| Compound | System | Theory | Remark | Result |
|---|---|---|---|---|
| bare W(110) | reaction MoCl5 → MoCl5* (between the inhibitors) at a full inhibitor layer of FC6H4NH2 (bound by FC6H4NH2 → C6H5NF* + ½ H2; 2.7 per nm²), 1.48 nm² cell, gas at 10 Pa | transition-state theory on r2SCAN+rVV10 | not checked against measurements; each molecule is taken to wait as the bound ion; from a constrained structure, not a true saddle; the inhibitors move aside, over an unknown barrier; the top may be a constrained point on the way into the layer; with estimated vibrations | log10 of the reverse rate constant in s⁻¹ (400 °C) -7.9; log10 of the reaction probability per collision (400 °C) -3.6 |
| amorphous SiO2 film surface with an areal OH density of 4.1/nm² | bis(ethylcyclopentadienyl)ruthenium adsorbed on a full inhibitor layer of phenylphosphonic acid (bound by PhPO3H2 + OH* → PC6H6O3* + H2O; 3.4 per nm²), less one molecule per cell,, surface cell area 1.45 nm² | transition-state theory on HSE06-D3(BJ)//r2SCAN+rVV10 | not checked against measurements; one patch of a glass that a learned potential made; the slab has a lower form; with estimated vibrations | Arrhenius activation energy of molecular desorption (250 °C) 0.70 eV; log10 of the rate constant of molecular desorption in s⁻¹ (150 °C) 9.8; log10 of the rate constant of molecular desorption in s⁻¹ (250 °C) 11.5; log10 of the rate constant of molecular desorption in s⁻¹ (350 °C) 12.5 |
| Si0.5Ge0.5(100)(2×1) at 1 ML H coverage (one H on each dimer atom) | reaction Ge-H* + Ru(EtCp)2 → Ge-Ru(EtCp)* + EtCpH (Ru(EtCp)2 = bis(ethylcyclopentadienyl)ruthenium), 1.22 nm² slab cell, gas phase at 10 Pa | transition-state theory on HSE06-D3(BJ)//r2SCAN+rVV10 | r2SCAN+rVV10 missed its lab check on sticking probabilities; one random arrangement of the alloy | log10 of the net rate per site in s⁻¹, ignoring competing reactions (150 °C) -16.2; log10 of the net rate per site in s⁻¹, ignoring competing reactions (250 °C) -12.8; log10 of the net rate per site in s⁻¹, ignoring competing reactions (350 °C) -10.7; log10 of the net rate per site in s⁻¹, ignoring competing reactions (450 °C) -9.3 |
| clean Cu(111) surface | reaction Ru(tmm)(CO)3 → Ru(tmm)(CO)2* + CO* (Ru(tmm)(CO)3 = tricarbonyl(trimethylenemethane)ruthenium) at a full inhibitor layer of butanoic acid (bound by nPrCOOH → C4H7O2* + ½ H2; 6.1 per nm²), less one molecule per cell,, 1.48 nm² slab cell, gas phase at 10 Pa | transition-state theory on r2SCAN+rVV10 | not checked against measurements; an unconfirmed saddle; the inhibitors move aside, over an unknown barrier; the product can fall back, so it assumes a further step that takes 1 s; with estimated vibrations | log10 of the net rate per site in s⁻¹, ignoring competing reactions (150 °C) -28.2; log10 of the net rate per site in s⁻¹, ignoring competing reactions (250 °C) -25.3; log10 of the net rate per site in s⁻¹, ignoring competing reactions (350 °C) -23.3 |
| wz-CoO(0001) with 5.7 bridging OH nm⁻², as a model of the native oxide on cobalt | reaction RuCpEt(CO)2 → C9H9O2Ru* + H* (by C-H scission; RuCpEt(CO)2 = dicarbonyl(cyclopentadienyl)(ethyl)ruthenium), surface cell area 1.40 nm² | optB88-vdW//r2SCAN+rVV10 | r2SCAN+rVV10 missed its lab check on barriers; a lower path may exist; this method nearly closes the oxide's gap | activation barrier (from the adsorbed state) 1.24 eV; transition-state energy (relative to the separated reactants) 0.44 eV |
| amorphous Al2O3 film surface with an areal OH density of 7.2/nm² | (cyclopentadienyl)indium adsorbed on a full inhibitor layer of aniline (bound by aniline + OH* → C6H6N* + H2O; 4.5 per nm²), less one molecule per cell,, surface cell area 1.11 nm² | r2SCAN+rVV10 | one patch of a glass that a learned potential made; the slab has a lower form | shortest distance from the molecule's In to an inhibitor's H 3.11 Å; height of the precursor's In above the undisturbed layer's top heavy atom 2.8 Å; net Bader charge of the adsorbed molecule 0.02 e |
| Si(100)-(2×1), with one OH and one H on each dimer, and every OH on the same side of the row | reaction Ru(tmm)(CO)3 → Ru(tmm)(CO)2* + CO (Ru(tmm)(CO)3 = tricarbonyl(trimethylenemethane)ruthenium) at a full inhibitor layer of (dimethylamino)trimethylsilane (bound by SiMe3(NMe2) + H* → SiC3H9* + C2H7N; 3.4 per nm²), less one molecule per cell,, 1.18 nm² cell | rev-vdW-DF2//r2SCAN+rVV10 | not checked against measurements | reaction energy (from the separated reactants to the adsorbed products) 1.24 eV; reaction energy (from the separated reactants to the separated products) 1.25 eV |
| bare TiN(100) slab | reaction Mo(CO)6 → Mo(CO)5* + CO* at a full inhibitor layer of hexanethiol (bound by HexSH → C6H13S* + ½ H2; 5.6 per nm²), 1.78 nm² slab cell, gas phase at 10 Pa | transition-state theory on optB88-vdW//r2SCAN+rVV10 | not checked against measurements; from a constrained structure, not a true saddle; its electronic state is in doubt; the final products' energy is unknown; with estimated vibrations | log10 of the net rate per site in s⁻¹, ignoring competing reactions (150 °C) -100.1; log10 of the net rate per site in s⁻¹, ignoring competing reactions (250 °C) -81.3; log10 of the net rate per site in s⁻¹, ignoring competing reactions (350 °C) -68.6 |
| amorphous HfO2 film surface with an areal OH density of 6.7/nm² | trichloro(cyclopentadienyl)hafnium adsorbed on a full inhibitor layer of acetylacetone (enol) (bound by Hacac + OH* → C5H7O2* + H2O; 3.3 per nm²), surface cell area 1.19 nm² | optB88-vdW//r2SCAN+rVV10 | not checked against measurements; one patch of a glass that a learned potential made | molecular adsorption energy (negative if bound) -0.78 eV |
| clean C54-TiSi2(001) | reaction Hf(NMe2)4 → C8H23HfN4* + H* (by C-H scission; Hf(NMe2)4 = tetrakis(dimethylamido)hafnium) at a full inhibitor layer of butanal (bound by butanal → C4H7O* + H*; 3.8 per nm²), 1.57 nm² slab cell, gas phase at 10 Pa | transition-state theory on rev-vdW-DF2//r2SCAN+rVV10 | not checked against measurements; a product has no bond to the surface, and might desorb; an unconfirmed saddle; assumes that the H is carried off; the inhibitors move aside, over an unknown barrier; the slab has a lower form; with estimated vibrations | log10 of the net rate per site in s⁻¹, ignoring competing reactions (150 °C) -8.8; log10 of the net rate per site in s⁻¹, ignoring competing reactions (250 °C) -8.5; log10 of the net rate per site in s⁻¹, ignoring competing reactions (350 °C) -8.3 |
| amorphous MoO3 with 4.1 OH per nm² (a model of molybdenum's native oxide), carrying the product of Ru(PhEt)(Et-chd) → Ru(PhEt)* + Et-chd | reaction Ru(PhEt)* + H2 → Ru(H2)* + PhEt, surface cell area 1.46 nm² | HSE06-D3(BJ)//r2SCAN+rVV10 | not checked against measurements; a lower path may exist; from a constrained structure, not a true saddle; its electronic state is in doubt; one patch of a glass that a learned potential made; the precursor's own reaction is doubtful | transition-state energy (relative to the separated reactants) 0.42 eV |
| bare Ru(0001) | reaction C2H5S* → C2H5* + S* at a full inhibitor layer of diethyl disulfide (bound by Et2S2 → 2 C2H5S*; 2.5 per nm²), 1.57 nm² cell | transition-state theory on rev-vdW-DF2//r2SCAN+rVV10 | r2SCAN+rVV10 missed its lab check on layers' densities and losses; the products may lie far above their lowest places; with estimated vibrations | log10 of the reverse rate constant in s⁻¹ (250 °C) 8.5 |